Simulation summary

* gaseous WF3Cl⁺, doublet, cation of: chlorotrifluorotungsten: ωB97X-D3(BJ) Hirshfeld partial charge on tungsten 1.10 e, Hirshfeld charge on each F atom -0.08 e, Hirshfeld partial charge on chlorine 0.13 e, Hirshfeld spin on W 0.77, Hirshfeld ρ_s per F atom 0.04, Hirshfeld spin on Cl 0.09
* 4H-silicon carbide (space group P6₃mc), B-O pair (B(Si)–Oᵢ), 4H polytype, charge 0, spin 1/2, on the hexagonal site of Si, about C1 symmetry, nucleus: Si with 4 C at 1.82 to 1.89 Å, 1.82 Å from the atom with the most spin, mean of 2 alike: HSE06 atomic spin population (Voronoi partitioning) 0.014 electrons, PAW-sphere s spin population of the atom -0.004 electrons, p-orbital spin population in the atom's PAW sphere -0.008 electrons, integrated d spin density inside the atomic PAW sphere 0.013 electrons
* beta-silicon nitride, Ta replacing Si (Ta(Si)), net spin moment: 1 μB for charge 0, 0 μB for charge -1: HSE06 (remark: the spin is unsure) mass-weighted displacement ΔQ between charge states 0 and -1 2.38 amu^½ Å, maximum atomic displacement between charge states 0 and -1 0.17 Å
* amorphous InGaZnO₄ generated with a cooling rate of 3 K/ps, O atom (neighbours Ga at 1.81 Å (which has 4 O), Zn at 1.89 Å (3 O), Zn at 1.97 Å (4 O); 2.97 Å from the defect) at an O vacancy holding one H (charge +1; as H on metal; the missing O was bonded to 2 Ga and 2 Zn; nearest metals Zn at 1.6 Å, Zn at 2.2 Å, Ga at 2.3 Å, Ga at 2.6 Å and Ga at 3.5 Å): r²SCAN ΔSCF (remark: not checked against measurements; a learned potential made the glass; without the cell's charged background, about 0.2 eV higher per unit of positive charge) ΔBE(O 1s) relative to the O mean in the defect-free film -0.54 eV
* a-HfO₂ with OH coverage of 6.7 nm⁻², C atom (bonded to 2 H, C and Al; one of 3 alike) of intact adsorbed AlEt3, at a coverage of 0.84/nm²: HSE06 ΔSCF on r²SCAN+rVV10 geometries (remark: not checked against measurements; one small patch, and a learned potential made the glass) ΔE_B(C 1s) with C bonded to 2 H, C and Al in gas-phase AlEt3 as zero -1.90 eV
* Sn₇Os₃ (space group Im3̄m), at the r2SCAN equilibrium geometry: PBEsol specific Sharvin conductance, (001) plane 0.312 ×10¹⁵ S/m², specific Sharvin conductance, (110) plane 0.311 ×10¹⁵ S/m², specific Sharvin conductance, (111) plane 0.318 ×10¹⁵ S/m²
* SiO2 on Si(001) (model 4), O atom (bonded to 3 Si at 1.71 to 1.81 Å; 1.7 Å from the defect's centre; 2.8 Å into the amorphous SiO2 from the interface) at a Si dangling bond (backed by three O) (charge +1; 3.4 Å into the amorphous SiO2 from the interface) in a stack: HSE06 ΔSCF (remark: atoms' shifts narrowly missed their lab check; one small model of the interface) O 1s CLS vs. mean BE inside defect-free a-SiO₂ 2.59 eV
* aqueous half-reaction [Sb(OH)5(H2O)] + 2 H⁺ + 2 e⁻ ⇌ [Sb(OH)3] + 3 H2O: ωB97M-V/C-PCM//B3LYP-D4 with no outer waters (remark: the same calculation in ωB97M-V/SMD missed its lab check) standard-state reduction potential referenced to SHE 0.74 V
* amorphous In-Ga oxide (In:Ga = 3:1), Ga atom (neighbours O at 1.82, 1.82 and 1.84 Å; H at 1.61 Å; nearest metal Ga at 2.85 Å; 1.61 Å from the defect) at an O vacancy holding one H (charge +1; as H on metal; the missing O was bonded to 1 In and 2 Ga; nearest metals Ga at 1.8 Å, Ga at 2.2 Å, In at 2.3 Å, In at 3.2 Å and Ga at 3.2 Å): r2SCAN (remark: not checked against measurements; a learned potential made the glass; without the cell's charged background, about 0.2 eV higher per unit of positive charge; with the core hole its sign may differ) initial-state Ga 1s core-level binding energy shift relative to the Ga average in the defect-free film 0.62 eV, Ga 1s binding energy shift without final-state effects, relative to the same atom in the absence of the defect 0.61 eV
* clean (111) surface of copper, N atom (in NO; bonded to O, and to 3 Cu of the surface) of reacted FNO (split into F (on Cu) and NO (on Cu)), at a coverage of 1.14/nm²: RPBE ΔSCF on r²SCAN+rVV10 geometries (remark: not checked against measurements; other products may be lower) binding-energy shift ΔE_b of the N 1s photoemission peak after adding the work function of the surface without adsorbates, taking N attached to O and F in gas-phase FNO as zero -8.72 eV
* clean (0001) surface of ruthenium, surface Ru atom (bonded to 9 Ru, and to Hf of the adsorbate; 0.1 Å below the adsorbate-free surface's top heavy atom) beside intact adsorbed Hf(OMe)4, at a coverage of 0.99/nm²: PBEsol ΔSCF on r²SCAN+rVV10 geometries (remark: its lab check passed, but had no case like this) E_B(Ru 3d5/2) (E_F = 0, calibrated to one experimental line) 279.49 eV, Ru 3d5/2 binding energy shift relative to the substrate peak -0.50 eV
* thermal CoSi ALD (substrate: Co/Si-terminated CoSi(100), pulse order: Co(TMEDA)Cl₂, SiHCl₃, H₂), doses: 10 Pa for 2 s then 100 Pa for 10 s then 100 Pa for 10 s, with 5 s purges, tmeda: tetramethylethylenediamine: a mean-field microkinetic model on optB88-vdW//rev-vdW-DF2 (worse than guessing on published processes) (remark: this model missed its lab check; growth from the precursor alone may be false; the precursor already loosens a ligand as it lands; the model has no sink for the precursor's carbon, so any that stays limits growth; some by-products' volatility is assumed; the window has gaps) minimum ALD-window substrate temperature (50–400 °C scanned) 150 °C
* the gas-phase reaction Hf(NEtMe)4 + H2S → Hf(NEtMe)3(SH) + HNEtMe: r²SCAN-D4//PBE0-D3(BJ) (remark: not checked against measurements) ΔH_298K for the reaction -47.1 kJ mol⁻¹
* amorphous In-Ga oxide (In:Ga = 2:1), In atom (neighbours O at 2.07, 2.10, 2.12, 2.26 and 2.36 Å; H at 1.87 Å; nearest metal Ga at 3.04 Å; 1.87 Å from the defect) at interstitial H (charge -1; as H on metal; nearest metals In at 1.9 Å, In at 2.0 Å, In at 2.4 Å, Ga at 2.7 Å and Ga at 3.2 Å): r2SCAN (remark: such values missed their lab check, which had only other elements; a learned potential made the glass; usually not the lowest form at this charge) ¹¹⁵In quadrupolar coupling constant C_Q 119 MHz, asymmetry parameter of the nuclear quadrupole interaction 0.62
* gaseous LaCl3(OH2), name: aquatrichlorolanthanum: ωB97M-V//ωB97X-D3(BJ) La 5d contribution to the orbital occupied by the extra electron at the optimized anion geometry 46 %, La 6s contribution to the orbital occupied by the extra electron at the optimized anion geometry 39 %, excess-electron orbital weight outside the occupied free-atom shells (relaxed anion) 13 %, root-mean-square (RMS) radius of the orbital occupied by the extra electron in the geometry-optimized anion 2.4 Å
* Si(100)-(2×1):H with one H per dimer atom, reaction Si-H* + RuCpEt(CO)2 → Si-Et* + RuH(C5H5)(CO)2 (RuCpEt(CO)2 = dicarbonyl(cyclopentadienyl)(ethyl)ruthenium), 1.18 nm² slab cell, gas phase at 10 Pa: transition-state theory on optB88-vdW//r²SCAN+rVV10 (remark: r2SCAN+rVV10 missed its lab check on sticking probabilities; a lower path may exist; with estimated vibrations) decadic logarithm of the rate coefficient in s⁻¹ for reaction out of the adsorbed state at 250 °C -6.6
* the reaction 4/3 CoAl(s) + [CoCl2]2(g) → 4/3 AlCl3(s) + 10/3 Co(s): optB88-vdW//rev-vdW-DF2 (remark: this method missed its lab check, putting depositions too far uphill) electronic reaction energy ΔE_r -5.70 eV, free energy of reaction, ΔG_r, at 200 °C and a partial pressure of 1 bar for each gas -4.35 eV, free energy of reaction, ΔG_r, at 300 °C and a partial pressure of 1 bar for each gas -4.08 eV, free energy of reaction, ΔG_r, at 400 °C and a partial pressure of 1 bar for each gas -3.82 eV
* gas-phase dissociative ionization e⁻ + AlPhCl2 → AlCl2⁺ + Ph + 2 e⁻: B2GP-PLYP-D3(BJ)//ωB97X-D3(BJ) (remark: not checked against measurements) reaction threshold energy from thermochemistry at 0 K 11.89 eV
* dissociation of SiClN(C(CH₃)(NCH₃))(CH₃)* into SiN(C(CH₃)(NCH₃))(CH₃)* and Cl* on Si-terminated IrSi(011) (b < a < c setting): r²SCAN+rVV10//rev-vdW-DF2 (remark: not checked against measurements) ΔE_rxn (species adsorbed separately) -0.03 eV
* gaseous SeI3, name: selenium triiodide: PBE0-D3(BJ)//ωB97X-D3(BJ) (remark: not checked against measurements) IP_vert 8.14 eV, first adiabatic ionization energy 7.65 eV, EA_ad 3.68 eV
* regular Hf-O bond near the a-HfO₂/a-In₂O₃ interface, 2.0 Å into the amorphous HfO2 from interface 1, total charge 0, reaction: among the atoms of Hf-O + HF, a step that breaks O-H and forms O-H: HISS (remark: one path at one site in one model; an end point may not be fully relaxed; not checked against measurements) energy of the final state relative to the initial state 0.51 eV
* amorphous 1:3:2 indium-gallium-zinc oxide, O atom (bonded to 1 In, 1 Ga and 1 Zn; 3.61 Å from the defect) at an O vacancy (charge +2; the missing O was bonded to 2 In, 1 Ga and 1 Zn; nearest metals In at 2.1 Å, Ga at 2.2 Å, Zn at 2.5 Å, Zn at 3.6 Å and In at 3.6 Å): r2SCAN (remark: such values missed their lab check; a learned potential made the glass) ¹⁷O C_Q 4.45 MHz, asymmetry parameter of the nuclear quadrupole interaction 0.48
* gas-phase oxidative addition Ir(C2H4)Cp + CH3CH2I → Ir(C2H4)(C2H5)CpI: transition-state theory with Eckart tunneling on PBE0-D3(BJ)//ωB97X-D3(BJ) (remark: the same calculation in ωB97M-V missed its lab check on rates; may be far slower at low pressure; backside and radical paths weren't searched) log₁₀ of the rate coefficient in cm³ molecule⁻¹ s⁻¹ at 100 °C in the high-pressure limit -16.3, log₁₀ of the rate coefficient in cm³ molecule⁻¹ s⁻¹ at 200 °C in the high-pressure limit -16.1, log₁₀ of the rate coefficient in cm³ molecule⁻¹ s⁻¹ at 300 °C in the high-pressure limit -15.9, log₁₀ of the rate coefficient in cm³ molecule⁻¹ s⁻¹ at 400 °C in the high-pressure limit -15.8
* SrTiO₃ perovskite (2 Gd_Sr + 1 Sr vacancy per 4 f.u.), min-energy config. found, stress = 0, SG Pm, axes a_pc ≤ b_pc ≤ c_pc: r²SCAN+rVV10 (remark: not checked against measurements) a-axis lattice constant 3.799 Å, unit-cell dimension b 3.833 Å, lattice parameter c 3.858 Å, formula unit volume V_fu 56.16 Å³, average M–X–M angle between connected octahedra 154.7 °, max. cell-angle deviation from 90° 0.9 °